Calculated properties

r2SCAN+U run on Ba4Ni3Cr(P2O7)4 (P1) finished: rigidity modulus = 28 GPa, Young's modulus (Y) = 70 GPa
r²SCAN run on Sr₂CaONF (Imm2) finished: computed energy gap = 1.9 eV
r²SCAN run on La3Nb8O24 (C2/m) finished: formation energy per atom = -3.1 eV/atom
r²SCAN run on LiInO₂ (R3̄m), (101̄7) surface plane finished: E_surf = 0.9 J m-2